With LAK on r2SCAN geometries, we obtain for an O atom (neighbours Ga at 1.84 Å (which has 4 O), Ga at 1.87 Å (4 O), Zn at 1.98 Å (3 O); 3.26 Å from the defect) at an O vacancy (charge +1; the missing O was bonded to 1 Ga and 2 Zn; nearest metals Zn at 1.6 Å, Zn at 2.0 Å, Ga at 2.8 Å, Ga at 3.2 Å and Ga at 3.4 Å) in amorphous Ga-Zn-O with Ga:Zn = 1:1 (remark: a learned potential made the glass; this form is never the stable one in HSE06) a net s spin on the atom (in its PAW sphere) of 0.004 electrons and a net p spin on the atom (in its PAW sphere) of 0.038 electrons.
Calculations on an In atom (neighbours O at 2.16, 2.20, 2.22, 2.23, 2.39 and 2.42 Å; nearest metal Ga at 3.15 Å; 2.05 Å from the defect) at an O vacancy (charge +1; the missing O was bonded to 1 In, 1 Ga and 1 Zn; nearest metals Ga at 1.9 Å, In at 2.1 Å, Zn at 2.2 Å, Ga at 3.6 Å and Ga at 3.7 Å) in amorphous InGaZnO4 (cooled at 3 K/ps) with r2SCAN meta-GGA (remark: a learned potential made the glass; this form is never the stable one in HSE06) yield a net s spin on the atom (in its PAW sphere) of 0.009 electrons, a net p spin on the atom (in its PAW sphere) of 0.006 electrons and a net d spin on the atom (in its PAW sphere) of 0.003 electrons.
Calculations on an O atom (neighbours Zn at 1.84 Å (which has 3 O), Zn at 1.97 Å (4 O), Zn at 1.98 Å (5 O); 3.31 Å from the defect) at an O vacancy (charge +1; the missing O was bonded to 2 In and 2 Zn; nearest metals Zn at 2.0 Å, In at 2.1 Å, In at 2.3 Å, Zn at 2.4 Å and In at 3.2 Å) in amorphous In-Ga-Zn oxide (In:Ga:Zn = 1:1:2) with r2SCAN meta-GGA (remark: a learned potential made the glass; this form is never the stable one in HSE06) yield a net s spin on the atom (in its PAW sphere) of 0.003 electrons and a net p spin on the atom (in its PAW sphere) of 0.052 electrons.
Calculations on an H atom (neighbours Ga at 1.59 Å (which has 3 O), Zn at 1.82 Å (3 O); nearest O at 2.62 and 2.88 Å) at an O vacancy holding two H (charge +1; as two H on metals; the missing O was bonded to 2 Ga and 1 Zn; nearest metals Ga at 1.7 Å, Zn at 1.8 Å, Ga at 2.9 Å, Zn at 3.5 Å and Zn at 3.5 Å) in amorphous Ga-Zn-O with Ga:Zn = 1:5 with HSE06 on r2SCAN geometries (remark: a learned potential made the glass; this form is never the stable one in HSE06) yield a net s spin on the atom (in its PAW sphere) of 0.013 electrons.
With LAK on r2SCAN geometries, we obtain for an O atom (neighbours Ga at 1.79 Å (which has 3 O), Zn at 1.94 Å (4 O), Zn at 1.96 Å (4 O); 3.23 Å from the defect) at an O vacancy (charge +1; the missing O was bonded to 1 Ga and 2 Zn; nearest metals Zn at 1.7 Å, Ga at 1.9 Å, Zn at 2.5 Å, Zn at 3.4 Å and Zn at 3.4 Å) in amorphous Ga-Zn oxide (Ga:Zn = 1:2) (remark: a learned potential made the glass; this form is never the stable one in HSE06) a net s spin on the atom (in its PAW sphere) of 0.003 electrons and a net p spin on the atom (in its PAW sphere) of 0.060 electrons.
Calculations on an In atom (neighbours O at 2.07, 2.08, 2.15 and 2.18 Å; nearest metal In at 3.16 Å; 1.89 Å from the defect) with the most spin in its sphere at an O vacancy holding one H (charge 0; as H on metal; the missing O was bonded to 3 In and 1 Ga; nearest metals In at 1.8 Å, In at 1.9 Å, In at 2.5 Å, In at 3.3 Å and In at 3.4 Å) in amorphous oxide with a metal composition of In:Ga:Zn = 4:1:1 with HSE06 on r2SCAN geometries (remark: a learned potential made the glass; it may ionize in a larger cell; this form is never the stable one in HSE06) yield a net s spin on the atom (in its PAW sphere) of 0.066 electrons, a net p spin on the atom (in its PAW sphere) of 0.049 electrons and a net d spin on the atom (in its PAW sphere) of 0.012 electrons.
Calculations on an In atom (neighbours O at 2.15, 2.16, 2.19, 2.22 and 2.25 Å; nearest metal Ga at 3.20 Å; 4.97 Å from the defect) at an O vacancy (charge +1; the missing O was bonded to 2 In and 1 Ga; nearest metals In at 1.9 Å, In at 2.0 Å, Ga at 2.3 Å, Ga at 3.6 Å and Ga at 3.6 Å) in amorphous In-Ga oxide (In:Ga = 1:1) with r2SCAN meta-GGA (remark: a learned potential made the glass; this form is never the stable one in HSE06) yield a net s spin on the atom (in its PAW sphere) of 0.003 electrons, a net p spin on the atom (in its PAW sphere) of 0.001 electrons and a net d spin on the atom (in its PAW sphere) of 0.000 electrons.
Calculations on a Ga atom (neighbours O at 1.82, 1.86 and 1.93 Å; nearest metal Ga at 2.78 Å; 1.76 Å from the defect) with the most spin in its sphere at an O vacancy (charge +1; the missing O was bonded to 2 Ga; nearest metals Ga at 1.8 Å, Ga at 1.9 Å, Ga at 2.6 Å, Ga at 3.6 Å and Ga at 3.6 Å) in Ga₂O₃ in the amorphous phase with r2SCAN meta-GGA (remark: a learned potential made the glass; the structure isn't a minimum in HSE06; this form is never the stable one in HSE06) yield a net s spin on the atom (in its PAW sphere) of 0.108 electrons, a net p spin on the atom (in its PAW sphere) of 0.122 electrons and a net d spin on the atom (in its PAW sphere) of 0.003 electrons.
Calculations on an In atom (neighbours O at 2.11, 2.13, 2.17, 2.18, 2.20 and 2.61 Å; nearest metal Zn at 3.14 Å; 3.73 Å from the defect) at an O vacancy (charge +1; the missing O was bonded to 2 In and 2 Ga; nearest metals In at 2.1 Å, Ga at 2.3 Å, In at 2.3 Å, Ga at 2.4 Å and In at 3.0 Å) in amorphous In-Ga-Zn oxide (In:Ga:Zn = 3:2:1) with HSE06 on r2SCAN geometries (remark: a learned potential made the glass; it may ionize in a larger cell; this form is never the stable one in HSE06) yield a net s spin on the atom (in its PAW sphere) of 0.008 electrons, a net p spin on the atom (in its PAW sphere) of 0.000 electrons and a net d spin on the atom (in its PAW sphere) of 0.000 electrons.
With HSE06 on r2SCAN geometries, we obtain for an O atom (neighbours Zn at 1.97 Å (which has 4 O), Zn at 1.99 Å (5 O), In at 2.21 Å (6 O), In at 2.29 Å (6 O); 2.65 Å from the defect) at interstitial H (charge 0; as H on metal; nearest metals Zn at 1.8 Å, Zn at 1.8 Å, Zn at 2.9 Å, Zn at 3.1 Å and In at 3.6 Å) in amorphous In-Zn-O with In:Zn = 1:1 (remark: a learned potential made the glass; this form is never the stable one in HSE06) a net s spin on the atom (in its PAW sphere) of 0.002 electrons and a net p spin on the atom (in its PAW sphere) of 0.063 electrons.
With HSE06 on r2SCAN geometries, we obtain for a Ga atom (neighbours O at 1.81, 1.87 and 1.93 Å; nearest metal Zn at 3.01 Å; 1.92 Å from the defect) with the most spin in its sphere at an O vacancy (charge +1; the missing O was bonded to 2 Ga and 1 Zn; nearest metals Zn at 1.9 Å, Ga at 1.9 Å, Ga at 2.5 Å, Ga at 3.1 Å and Ga at 3.2 Å) in amorphous Ga-Zn-O with Ga:Zn = 2:1 (remark: a learned potential made the glass; this form is never the stable one in HSE06) a net s spin on the atom (in its PAW sphere) of 0.095 electrons, a net p spin on the atom (in its PAW sphere) of 0.096 electrons and a net d spin on the atom (in its PAW sphere) of 0.010 electrons.
Calculations on an In atom (neighbours O at 2.08, 2.11, 2.14, 2.17 and 2.20 Å; nearest metal Zn at 3.06 Å; 4.86 Å from the defect) at an O vacancy holding one H (charge 0; as H on metal; the missing O was bonded to 2 In and 2 Zn; nearest metals In at 2.0 Å, Zn at 2.0 Å, In at 2.2 Å, Zn at 2.7 Å and Ga at 3.6 Å) in amorphous In-Ga-Zn oxide (In:Ga:Zn = 5:1:6) with HSE06 on r2SCAN geometries (remark: a learned potential made the glass; this form is never the stable one in HSE06) yield a net s spin on the atom (in its PAW sphere) of 0.001 electrons, a net p spin on the atom (in its PAW sphere) of 0.001 electrons and a net d spin on the atom (in its PAW sphere) of 0.000 electrons.
Calculations on a Zn atom (neighbours O at 1.95, 2.11, 2.15, 2.26 and 2.38 Å; H at 1.76 Å; nearest metal Ga at 3.08 Å; 1.76 Å from the defect) at interstitial H (charge 0; as H on metal; nearest metals Zn at 1.8 Å, Ga at 2.6 Å, Ga at 2.7 Å, Ga at 2.9 Å and Zn at 3.1 Å) in amorphous oxide with a metal composition of In:Ga:Zn = 2:3:1 with r2SCAN meta-GGA (remark: a learned potential made the glass; this form is never the stable one in HSE06) yield a net s spin on the atom (in its PAW sphere) of 0.006 electrons, a net p spin on the atom (in its PAW sphere) of 0.018 electrons and a net d spin on the atom (in its PAW sphere) of 0.044 electrons.
With r2SCAN meta-GGA, we obtain for an O atom (neighbours Ga at 1.85 Å (which has 4 O), Ga at 1.88 Å (4 O), In at 2.12 Å (6 O); 2.48 Å from the defect) at an O vacancy (charge +1; the missing O was bonded to 1 In and 2 Ga; nearest metals In at 2.0 Å, Ga at 2.0 Å, Ga at 3.1 Å, Ga at 3.1 Å and Ga at 3.5 Å) in amorphous In-Ga-O with In:Ga = 1:5 (remark: a learned potential made the glass; this form is never the stable one in HSE06) a net s spin on the atom (in its PAW sphere) of 0.005 electrons and a net p spin on the atom (in its PAW sphere) of 0.043 electrons.
With r2SCAN meta-GGA, we obtain for an In atom (neighbours O at 2.07, 2.07, 2.09, 2.21 and 2.41 Å; nearest metal Zn at 2.89 Å; 4.46 Å from the defect) at an O vacancy (charge +1; the missing O was bonded to 1 In and 3 Zn; nearest metals Zn at 1.6 Å, Zn at 1.9 Å, In at 2.5 Å, Zn at 3.2 Å and Zn at 3.5 Å) in amorphous oxide with a metal composition of In:Ga:Zn = 2:1:2 (remark: a learned potential made the glass; this form is never the stable one in HSE06) a net s spin on the atom (in its PAW sphere) of 0.003 electrons, a net p spin on the atom (in its PAW sphere) of 0.001 electrons and a net d spin on the atom (in its PAW sphere) of 0.000 electrons.
With HSE06 on r2SCAN geometries, we obtain for an O atom (neighbours Zn at 1.97 Å (which has 4 O), Zn at 1.99 Å (4 O), Zn at 2.00 Å (4 O), Zn at 2.17 Å (5 O); 2.41 Å from the defect) at interstitial H (charge 0; as H on metal; nearest metals Zn at 1.8 Å, Zn at 1.8 Å, Zn at 2.4 Å, Zn at 3.0 Å and Zn at 3.1 Å) in amorphous In-Zn-O with In:Zn = 1:3 (remark: a learned potential made the glass; the structure isn't a minimum in HSE06; this form is never the stable one in HSE06) a net s spin on the atom (in its PAW sphere) of 0.005 electrons and a net p spin on the atom (in its PAW sphere) of 0.172 electrons.
Calculations on an O atom (neighbours Zn at 2.05 Å (which has 4 O), In at 2.08 Å (5 O), In at 2.20 Å (5 O), In at 2.36 Å (6 O); 2.45 Å from the defect) at interstitial H (charge 0; as H on metal; nearest metals Zn at 1.7 Å, In at 2.1 Å, Zn at 2.6 Å, In at 2.8 Å and In at 3.0 Å) in amorphous In-Ga-Zn oxide (In:Ga:Zn = 2:1:1) with LAK on r2SCAN geometries (remark: a learned potential made the glass; the structure isn't a minimum in HSE06; this form is never the stable one in HSE06) yield a net s spin on the atom (in its PAW sphere) of 0.005 electrons and a net p spin on the atom (in its PAW sphere) of 0.140 electrons.
With LAK on r2SCAN geometries, we obtain for an In atom (neighbours O at 2.09, 2.10, 2.13, 2.21 and 2.21 Å; nearest metal In at 3.24 Å; 2.32 Å from the defect) at an O vacancy (charge +1; the missing O was bonded to 3 In and 1 Ga; nearest metals Ga at 1.8 Å, In at 2.3 Å, In at 2.4 Å, In at 3.2 Å and In at 3.7 Å) in amorphous In-Ga-O with In:Ga = 3:1 (remark: a learned potential made the glass; it may ionize in a larger cell; this form is never the stable one in HSE06) a net s spin on the atom (in its PAW sphere) of 0.004 electrons, a net p spin on the atom (in its PAW sphere) of 0.004 electrons and a net d spin on the atom (in its PAW sphere) of 0.004 electrons.
With LAK on r2SCAN geometries, we obtain for a Ga atom (neighbours O at 1.85, 1.86 and 1.86 Å; nearest metal Zn at 2.72 Å; 1.78 Å from the defect) with the most spin in its sphere at an O vacancy (charge +1; the missing O was bonded to 1 Ga and 2 Zn; nearest metals Zn at 1.6 Å, Ga at 1.8 Å, Zn at 2.4 Å, Zn at 2.6 Å and Ga at 2.8 Å) in amorphous oxide with a metal composition of In:Ga:Zn = 1:3:6 (remark: a learned potential made the glass; this form is never the stable one in HSE06) a net s spin on the atom (in its PAW sphere) of 0.092 electrons, a net p spin on the atom (in its PAW sphere) of 0.114 electrons and a net d spin on the atom (in its PAW sphere) of 0.006 electrons.
Calculations on an In atom (neighbours O at 2.11, 2.15, 2.15, 2.19 and 2.25 Å; H at 2.17 Å; nearest metal Ga at 2.99 Å; 2.17 Å from the defect) at interstitial H (charge 0; as H on metal; nearest metals Zn at 1.9 Å, In at 2.2 Å, Ga at 2.2 Å, Ga at 3.1 Å and Ga at 3.3 Å) in amorphous In-Ga-Zn oxide (In:Ga:Zn = 1:3:2) with r2SCAN meta-GGA (remark: a learned potential made the glass; the structure isn't a minimum in HSE06; this form is never the stable one in HSE06) yield a net s spin on the atom (in its PAW sphere) of -0.008 electrons, a net p spin on the atom (in its PAW sphere) of -0.006 electrons and a net d spin on the atom (in its PAW sphere) of 0.004 electrons.
Calculations on a Ga atom (neighbours O at 1.88, 1.89, 1.90 and 2.10 Å; nearest metal Ga at 2.74 Å; 1.93 Å from the defect) with the most spin in its sphere at an O vacancy (charge +1; the missing O was bonded to 3 Ga and 1 Zn; nearest metals Ga at 1.6 Å, Ga at 1.9 Å, Zn at 2.6 Å, Ga at 2.8 Å and Ga at 3.6 Å) in amorphous Ga-Zn-O with Ga:Zn = 5:1 with HSE06 on r2SCAN geometries (remark: a learned potential made the glass; this form is never the stable one in HSE06) yield a net s spin on the atom (in its PAW sphere) of 0.056 electrons, a net p spin on the atom (in its PAW sphere) of 0.082 electrons and a net d spin on the atom (in its PAW sphere) of 0.015 electrons.
With LAK on r2SCAN geometries, we obtain for an In atom (neighbours O at 2.06, 2.15, 2.15 and 2.35 Å; H at 1.86 Å; nearest metal Ga at 2.92 Å; 1.86 Å from the defect) at an O vacancy holding one H (charge 0; as H on metal; the missing O was bonded to 2 In and 1 Ga; nearest metals Zn at 1.7 Å, Ga at 1.9 Å, In at 2.4 Å, In at 2.5 Å and In at 3.8 Å) in amorphous oxide with a metal composition of In:Ga:Zn = 1:2:1 (remark: a learned potential made the glass; it may ionize in a larger cell; this form is never the stable one in HSE06) a net s spin on the atom (in its PAW sphere) of 0.064 electrons, a net p spin on the atom (in its PAW sphere) of 0.053 electrons and a net d spin on the atom (in its PAW sphere) of 0.005 electrons.
Calculations on an O atom (neighbours Zn at 1.88 Å (which has 4 O), Zn at 1.91 Å (4 O), Zn at 1.91 Å (3 O); 3.13 Å from the defect) at an O vacancy (charge +1; the missing O was bonded to 4 Zn; nearest metals Zn at 1.8 Å, Zn at 2.1 Å, Zn at 2.3 Å, Zn at 2.6 Å and Zn at 3.6 Å) in amorphous In-Zn-O with In:Zn = 1:5 with r2SCAN meta-GGA (remark: a learned potential made the glass; it may ionize in a larger cell; this form is never the stable one in HSE06) yield a net s spin on the atom (in its PAW sphere) of 0.007 electrons and a net p spin on the atom (in its PAW sphere) of 0.050 electrons.
Calculations on an O atom (neighbours In at 2.11 Å (which has 5 O), In at 2.14 Å (4 O), In at 2.18 Å (6 O); 3.23 Å from the defect) at an O vacancy (charge +1; the missing O was bonded to 4 In; nearest metals In at 1.9 Å, In at 2.1 Å, In at 2.3 Å, In at 2.8 Å and Zn at 3.8 Å) in amorphous In-Ga-Zn oxide (In:Ga:Zn = 3:1:1) with HSE06 on r2SCAN geometries (remark: a learned potential made the glass; the structure isn't a minimum in HSE06; this form is never the stable one in HSE06) yield a net s spin on the atom (in its PAW sphere) of 0.007 electrons and a net p spin on the atom (in its PAW sphere) of 0.082 electrons.